Computed values

When the loss of one H atom from adsorbed SiH2Cl2 to the Mo(110) surface, leaving SiHCl2* and H* is calculated with optB88-vdW//rev-vdW-DF2 (remark: not checked against measurements), the energy of reaction with all species adsorbed separately is -0.30 eV.

When a vacancy of Ga in beta-Ga2O3 (C2/m) (on the Ga site with 4 O neighbours at a mean 1.84 Å, net spin 3 μB at charge +2 and 2 μB at charge +1) is calculated with DFT (r2SCAN) (remark: the same atoms are lower as another defect; the spin is unsure; one charge would lose its carrier to a band; other motions may carry the capture; the carrier moves to other atoms on the way, and a lower barrier may exist; one vibration describes it poorly; from an extrapolated curve; such barriers missed their lab check, and real ones can be far lower), the Marcus barrier for electron capture in charge state +2 is 0.61 eV.